formula & space group & system & functional & remark & pairwise interaction energy ΔE$_{int}$ (positive = repulsive) [eV] \\
\hline
Mg$_6$Cd$_{15}$Sb$_2$Te$_{19}$ & Cm, No. 8 & dopants on nearby sites & PET-OMat-S+D3(BJ) (machine-learned potential) & - & -0.104 \\
Mo6S7Br & P1 & middle pair & BEEF-vdW & doubtful: it includes the strain energy of another functional's geometry & 0.591 \\
Ta$_4$Nb$_2$Si$_2$C$_7$P & Cm, No. 8 & mid pair & PET-MAD-S 1.6 (machine-learned potential) & doubtful: the cells may differ in a second way, such as a distortion that only some of them made, so their differences needn't come from the stated change & -1.195 \\
PdW$_{15}$ & Cmmm, No. 65 & mid pair & vdW-DF3-opt1 & doubtful: it includes the strain energy of another functional's geometry & -0.114 \\
Mg$_7$CuSi$_4$ & Pm, No. 6 & dopants on mutually distant sites & DFT-LDA & doubtful: it includes the strain energy of another functional's geometry & -0.111 \\
In$_6$SnP$_4$As$_2$Sb & C2, No. 5 & dopants on nearby sites & HSE & doubtful: it includes the strain energy of another functional's geometry & -0.093 \\
Ta$_7$MoSi$_4$ & C2, No. 5 & mid pair & DFT-LDA & doubtful: it includes the strain energy of another functional's geometry & -0.049 \\
Hg2Zn6SeS7 & Pm & far pair & Stillinger-Weber (force field) & - & -0.012 \\
Ga$_{14}$Se$_7$Bi$_2$Te$_{12}$ & P1, No. 1 & dopants on nearby sites & MACE-MPA-0+D3(BJ) (machine-learned potential) & - & 0.005 \\
Cu4Zn2Sn2SeS7 & Cc & far pair & MS0 & doubtful: it includes the strain energy of another functional's geometry & -0.017 \\
ordered Sr$_3$Ga$_{4.5}$Al$_{6.5}$Zn & C222, No. 21 & dopants on mutually distant sites & PET-OMAD-S (machine-learned potential) & - & 0.029 \\
Ta2Fe7NiRh2 & Cmm2 & close pair & CHGNet 0.3.0 (machine-learned potential) & - & -0.012 \\
Sc7SnO12 & P1 & middle pair & GGA-PBEsol & doubtful: the reference from which the result counts may be unsound & -0.926 \\
AlIn8As9 & R3m & far pair & r²SCAN+D4 & - & -0.054 \\
NaGa5S9 & P1 & close pair & HSE & doubtful: it includes the strain energy of another functional's geometry & 0.612 \\
Ga13Pb2As12Sb3 & Cm & close pair & DFT-LDA & doubtful: it includes the strain energy of another functional's geometry & -0.033 \\
Cd$_4$AlZn$_7$S$_{12}$ & P3m1, No. 156 & mid pair & BEEF-vdW & doubtful: it includes the strain energy of another functional's geometry & 0.162 \\
La$_6$Cu$_3$Zn$_{10}$In$_2$Ga$_9$ & P1, No. 1 & mid pair & PET-MAD-S 1.6 (machine-learned potential) & - & 0.210 \\
Cu7IrAl8O16 & P2/m & far pair & r²SCAN & doubtful: the reference from which the result counts may be unsound & -0.358 \\
Ta$_2$Sn$_4$Pt$_2$PSe$_{15}$ & Cm, No. 8 & dopants on nearby sites & r²SCAN+rVV10 & doubtful: the reference from which the result counts may be unsound & -0.176 \\
Mg$_5$PbNb$_2$Ir$_8$ & P4/mmm, No. 123 & dopants on mutually distant sites & r²SCAN & doubtful & 0.749 \\
Mg$_2$Hg$_3$Zn$_2$SbTe$_6$ & P1, No. 1 & mid pair & GGA-PBEsol & doubtful: the cells may differ in a second way, such as a distortion that only some of them made, so their differences needn't come from the stated change & 0.180 \\
Rb$_3$K$_3$Pd$_3$SiC$_5$ & P31m, No. 157 & mid pair & optB88-vdW & doubtful: it includes the strain energy of another functional's geometry & 0.949 \\
GaAl$_5$GeBN$_8$ & P1, No. 1 & dopants on nearby sites & GGA-PBEsol & doubtful & -0.641 \\
La8SiSb5Bi2 & Ibam & close pair & vdW-DF-cx & doubtful: it includes the strain energy of another functional's geometry & -0.015 \\
Ta4B7P & Pmm2 & middle pair & OFR2 & doubtful: it includes the strain energy of another functional's geometry & -0.943 \\
Hf$_2$Nb$_{16}$C$_{15}$ & C2/m, No. 12 & mid pair & HSE & doubtful: it includes the strain energy of another functional's geometry & 0.034 \\
Cs$_4$In$_2$SeCl$_9$ & Cm, No. 8 & dopants on nearby sites & PET-OMat-S (machine-learned potential) & - & -2.168 \\
Ba4Sr2O5N & P1 & middle pair & HSE & doubtful: it includes the strain energy of another functional's geometry & 0.157 \\
Ba$_6$Ni$_2$SiO$_7$ & P1, No. 1 & dopants on nearby sites & r²SCAN+rVV10 & doubtful: it includes the strain energy of another functional's geometry & -1.781 \\
LaY$_5$Ta$_2$O$_{14}$ & P1, No. 1 & dopants on nearby sites & vdW-DF-C09 & doubtful: it includes the strain energy of another functional's geometry & 0.723 \\
PtAu$_5$Sn$_6$Sb$_6$ & R3, No. 146 & dopants on nearby sites & HSE & doubtful: it includes the strain energy of another functional's geometry & 0.076 \\